Within PBEsol on HSE06 geometries, a Pd-for-Zr substitution in monoclinic O2Zr (charge +1, spin 1/2, about C1 symmetry, nucleus: Zr with 7 O at 2.05 to 2.36 Å, 2.36 Å from the atom with the most spin) (remark: hardly checked against measurements for such a metal; a lower, rearranged state exists; the isotropic part is numerically unsure by about 3 MHz; the isotropic part lacks core polarization) is found to have a ⁹¹Zr isotropic hyperfine coupling constant of 6.18 MHz. A complex of a La-for-Zr substitution and a Ti-for-Hf substitution in HfO4Zr (space group Pc) (polar orthorhombic phase, Hf and Zr in alternate (001) planes, charge 0, spin 1/2, about C1 symmetry, nucleus: Zr with 7 O at 2.03 to 2.29 Å, 2.17 Å from the atom with the most spin) was studied in PBEsol on HSE06 geometries (remark: a lower, rearranged state exists; the isotropic part is numerically unsure by about 3 MHz; the isotropic part lacks core polarization), where its ⁹¹Zr isotropic hyperfine coupling constant equals 9.20 MHz.